1. InGaZnO₄ quenched into the amorphous state at 3 K ps⁻¹, In atom (neighbours O at 2.04, 2.11, 2.13, 2.15 and 2.18 Å; nearest metal Zn at 2.91 Å; 3.06 Å from the defect) at interstitial H (charge 0; as H on metal; nearest metals Zn at 1.7 Å, Zn at 1.7 Å, Ga at 2.8 Å, In at 3.1 Å and In at 3.2 Å): HSE06 on r2SCAN geometries (remark: a learned potential made the glass; the structure isn't a minimum in HSE06; this form is never the stable one in HSE06) integrated s spin density within the atom's PAW sphere -0.002 electrons, p contribution to the atom's net spin in its projector augmented-wave (PAW) sphere -0.002 electrons, d spin density integrated over the atom's PAW sphere 0.000 electrons